{"formula": "tetragonal KNi8Be4P3", "sg": "#123", "xc": "r²SCAN", "remark": "the magnetic order is undecided", "maximum atomic magnetic moment μ_max [μ_B]": 0.27, "μ_0M [T]": 0.03, "unsigned degree of spin polarisation at E_F [%]": 0.00, "magnetic energy difference ΔE = E_other − E_FM (lowest-energy other order) [meV per magnetic atom]": 1}
{"formula": "monoclinic Rb2CaHfO4", "sg": "#13", "xc": "r²SCAN", "D_calc [g/cm³]": 5.88, "E_compound − E_competing phases [meV/atom]": 17, "atomization energy per atom [eV/atom]": 5.48}
{"formula": "monoclinic K6FeW2O12", "sg": "#12", "xc": "r²SCAN+U", "first-step weight loss due to O2 release [%]": 2.8}
{"formula": "orthorhombic NaNi34Zn23GaGe5", "sg": "#65", "xc": "r²SCAN", "formation enthalpy [eV/atom]": -0.22}
{"formula": "cubic TaPtAl", "sg": "#216", "xc": "r²SCANh", "calculated band gap [eV]": 1.26}
{"formula": "BaSr4Be2TiN6", "sg": "P4/nmm", "xc": "GGA-PBEsol", "mean atomic volume [Å^3/atom]": 16.6}
{"formula": "rhombohedral Ti4CoBe3", "sg": "#166", "xc": "r²SCAN", "net magnetic moment μ [Bohr magnetons per atom]": 0.00}
{"formula": "rhombohedral LuScN2", "sg": "#166", "xc": "r²SCAN", "mean atomic volume [Å^3/atom]": 12.3}
{"formula": "trigonal ErScBi2", "sg": "#164", "case": "(10-10)-oriented surface", "xc": "r²SCAN", "remark": "on (10−10), N next to Er and Sc, H to Bi", "r2SCAN dissociative adsorption energy of NH3 (adjacent fragments) [eV]": -1.28}
{"formula": "tetragonal KPb14RuO16", "sg": "#99", "xc": "r²SCAN+rVV10", "mean atomic volume [Å^3/atom]": 19.8}
{"formula": "Al3AsS3", "sg": "Cmc21", "case": "(130) surface", "xc": "r²SCAN", "surface formation energy [J m⁻²]": 0.60}
{"formula": "orthorhombic Sr5GaO2", "sg": "#65", "case": "(010)-oriented surface", "xc": "r²SCAN", "surface formation energy [J m⁻²]": 0.42}
{"formula": "hexagonal Hf", "sg": "#191", "case": "(10-11)-oriented surface", "xc": "r²SCAN", "workfunction [eV]": 3.95, "expt.": "Hf (hcp, P63/mmc): work function = 3.9 eV (photoemission)"}
{"formula": "hexagonal MnRu3", "sg": "#194", "xc": "r²SCAN", "shear elastic modulus [GPa]": 133, "elastic modulus [GPa]": 335}
{"formula": "trigonal Cs4Zr12C9O6", "sg": "#147", "xc": "r²SCAN+rVV10", "mean atomic volume [Å^3/atom]": 25.8}
{"formula": "Eu3GaO", "sg": "P4/mbm", "case": "(100) surface", "xc": "r²SCAN", "workfunction [eV]": 2.27}